First-principles data

- one Ir atom on an ideal, vacancy-free GaS ML membrane (freestanding), at the transition state for passing through: r2SCAN+rVV10 deformation energy of the sheet 2.88 eV
- aqueous conversion of [Zn(C2H2N3)(H2O)5]⁺ (octahedral, singlet, ligand bound by 1 ring N) to [Zn(C2H2N3)(H2O)4]⁺ (trigonal bipyramidal, singlet, ligand bound by 1 ring N), balanced by liquid water; ligand, in any protonation state: 1,2,4-triazole: ωB97M-V/SMD//B3LYP-D4 with 12 explicit outer waters and a learned potential's vibrations (remark: not checked against measurements; unsure by about 10 kJ/mol) standard Gibbs free energy change at 25 °C 5.0 kJ/mol
- amorphous mixed oxide of indium, gallium and zinc in the atomic proportions 2:1:1, In atom (bonded to 6 O at 2.09 to 2.29 Å), defect-free, quenched sample 3: LAK on r2SCAN geometries (remark: such values missed their lab check, which had only other elements; a learned potential made the glass) ¹¹⁵In quadrupolar coupling constant C_Q -94 MHz
- polar orthorhombic Hf₀.₅Zr₀.₅O₂ (space group 29) with a cation-site Ce fraction of 12.5%, (111) film at 0% biaxial strain, one quasi-random Hf14Zr14Ce4O64 cell: r2SCAN+rVV10 average effective coordination number of O 3.4, average length of bonds to O 2.154 Å
- AlH₃Cl(a) → AlH₃(a) + Cl(a) on the Mo(110) facet: harmonic transition-state theory on r2SCAN+rVV10//rev-vdW-DF2 (remark: the same calculation in rev-vdW-DF2 missed its lab check on barriers) log10 of the reverse rate constant in s⁻¹ at 300 °C, per site at unit coverages 5.1
- (Al_Hf, V_O) defect pair at the 180° domain wall parallel to (010) in the polar orthorhombic Pca2₁ phase of HfO₂, with the tetragonal pattern kept and the polar layers in register, charge +1, defect at (0, 0, 0) and (0.25, -0.25, -0.25) of the non-polar parent's cell, 3-fold O site, one defect per 53 Å² of wall, wall moving with oxygen staying in its cation tetrahedron: r2SCAN+rVV10 (remark: not checked against measurements) energy barrier for moving the defect-free domain wall over the same wall area 0.264 eV
- Al–Hg pair (neutral atoms, isolated), lowest electronic state found, the interaction energy over the bare nuclei's repulsion: scalar-relativistic r2SCAN (remark: not checked against measurements) screening function at an interatomic distance of 1.2 Å 0.00434, screening function at an interatomic distance of 1.3 Å 0.00311, screening function at an interatomic distance of 1.4 Å 0.00222, screening function at an interatomic distance of 1.5 Å 0.00158, screening function at an interatomic distance of 1.6 Å 0.00111, screening function at an interatomic distance of 1.8 Å 0.000520
- V_N near the Si₂N₂O/Si(001) interface, 2.6 Å into the amorphous Si2N2O from interface 2, at a site bonded to 3 Si: HSE06 (remark: one site in one model; the defect moves or rebonds away from this site; a lower state of another sort isn't counted; this method missed its lab check) effective electron correlation energy, U_eff, of the defect in charge state 0 0.50 eV
- Ni (Fm-3m), in shear on (110) along [1-10], other stresses relaxed: PBEsol small-strain shear modulus 68 GPa
- β-Si₃N₄(0001) with NH₂ and NH coverages of 6.0 and 6.0 nm⁻², band of the scissor of NH2 bonded to Si (one mode per cell) at the reacting site after the step N-H* + SiH3(NiPr2) → N-SiH3* + HNiPr2, 1.5 nm² cell: PBEsol (remark: not checked against measurements; the product may have lower forms) IR band intensity per simulation cell (electric field along the surface normal) 26 km/mol
- interface between Si₄O₅N₂ and Si(001), Si dangling bond (backed by three Si, a model of the Pb1 centre) with added OH near the interface, 1.1 Å into the Si from interface 2: HISS (remark: one site in one model; shallow levels aren't counted; a lower structure may be missing) stable defect charge state q from VBM to CBM of Si 0.00 e
- gallium antimonide-I, molybdenum substituting for gallium (MoGa): r2SCAN+rVV10 with HSE06 band edges highest stable defect charge state 1 e
- a Si dangling bond (backed by three O) with added Cl near the interface of SiO2 on Si(110), 4.3 Å into the amorphous SiO2 from interface 2: r2SCAN (remark: one site in one model; the site was built around H, so may be tight; a lower structure may be missing; not checked against measurements) energy of the passivation reaction with respect to free Cl₂ molecules, for a Fermi level at the center of the Si bandgap (negative values exothermic) -3.36 eV, reaction energy for passivation by HCl with release of 1/2 H₂ (EF at Si mid-gap, negative = exothermic) -2.39 eV
- the first transition state in the aqueous cleavage of the Si-N bond of Si(OSiH3)3-NHSiH3 (a cluster model of silicon oxynitride) by HF with H3O⁺, 3 further explicit waters, etchant at 1 mol/L, its parts already together, associative path; at this point: Si-F forms and 2 H transfers: ωB97M-V/SMD//B3LYP-D4 Wiberg bond index of the Si–N bond to the leaving group 0.53, IAO atomic charge at the Si centre 1.89 e, intrinsic atomic orbital (IAO) charge of the departing nitrogen -0.95 e, WBI(Si–F, forming) 0.15
- 180° DW on (112̄0) in wurtzite-type Al₀.₉₁₇Mg₀.₀₄₂Ti₀.₀₄₂N, the armchair inversion boundary, one random arrangement of 240 sites: r2SCAN+rVV10 mean Al bond length in the bulk-like region of a domain 1.892 Å, mean Mg bond length in the bulk-like region of a domain 2.032 Å, mean Ti bond length in the bulk-like region of a domain 1.919 Å, mean bond length dav of Al in the domain-wall layer 1.885 Å, mean bond length dav of Mg in the domain-wall layer 2.027 Å, mean bond length dav of Ti in the domain-wall layer 1.916 Å
- sublimation Ga2(C2H7N2)2H4(s) → Ga2(C2H7N2)2H4(g) (C2H7N2 has SMILES CN(C)[NH-]), molecular crystal, space group Cc, 2 formula units per primitive cell: PBE0-D4//rev-vdW-DF2 (remark: the same calculation in rev-vdW-DF2 missed its lab check on differences between like compounds) ΔE_sub (static, no vibrations) 104.7 kJ/mol, subl. enthalpy (298 K) 99.2 kJ/mol, change in D4 dispersion energy on sublimation (static, gas minus crystal) 93.8 kJ/mol